Simulation summary

With BEEF-vdW, on RPBE's structures, we obtain for the (112) surface of Ti2CuAuSi2 (Immm) a H adsorption energy (BEEF-vdW) of -0.11 eV.
Calculations on NiV2O6 (C2/m) with r2SCAN+U yield a formation energy per atom of -2.09 eV/atom.